| crystal | case | method | remark | result |
|---|---|---|---|---|
| a-SiCN:H with 21 at.% H (modeled as Si46N32C26H28) | reaction Si-C + H2O → Si-OH + H-C of one molecule with one Si-C bond, one bond chosen for a low TS, 1.92 Å long, coordination 2 N + 2 C at the attacked Si and 1 H + 3 Si at the leaving C, angles to the bond at that C 84°, 111°, 113° | rev-vdW-DF2 on r2SCAN+rVV10 geometries | barely checked against measurements; the glass is a bond-switching model; other bonds change too; this glass's gap and easiest reactions may be those of defects; probably about 0.2 eV too low, to judge by coupled cluster on molecules; the highest of 2 saddles; a higher saddle may lie on the way | activation barrier (from the molecule's lowest state beside the bond) 0.49 eV |
| bare C54-TiSi2(001) | O atom (bonded to Mo, and to Si and Ti of the surface) of intact adsorbed MoO2Cl2, coverage 0.64 per nm² | RPBE ΔSCF on r2SCAN+rVV10 geometries | not checked against measurements; the thin slab distorts; the surface is metastable, as it has a lower form; partly dissociated, with a bond stretched by over 18%; at best metastable, as a reacted form is lower | core-level O 1s binding-energy shift (relative to O bonded to Mo in gaseous MoO2Cl2, after adding the adsorbate-free surface's work function) -4.56 eV |